First-principles data

Compound; Symmetry; Functional; Formation energy referenced to the P-42m phases of AgInGa4S4Se4 and AgInGa4Te4Se4 [meV atom⁻¹]
monoclinic Ag1 Ga4 In1 S2 Se4 Te2; #3; r2SCAN+D4; -1.552